Calculated properties

Compound	Symmetry	Functional	Formation energy [eV/atom]
rhombohedral HfNSiZr	R3m, #160	DFT (PBEsol)	-1.2
rhombohedral Ni2P2S3Se3	R3, #146	r2SCAN+rVV10	-0.4